According to r2SCAN meta-GGA, CsYO₂ (space group P6₃/mmc) has an atomic volume of 18.5 Å³/atom.